Crystal & System & Method & Remark & E$_{B}$(B 1s) (adsorbate-free surface E$_{vac}$ = 0, calibrated to one experimental line) [eV] \\
\hline
non-crystalline SiO$_{2}$ carrying 4.1 OH per nm² of surface & B atom (bonded to 3 O of the surface) of the adsorbed product of the step O-H* + (O)2BCl* → (O)3B* + HCl (earlier: BCl3 binds at O-H and loses Cl as HCl, then the grafted group loses Cl as HCl to another O-H), at a coverage of 0.69/nm² & PBEsol ΔSCF on r2SCAN+rVV10 geometries & its lab check passed, but had no case like this; one small patch, and a learned potential made the glass; the surface is metastable, as it has a lower form; the product may have lower forms & 198.99 \\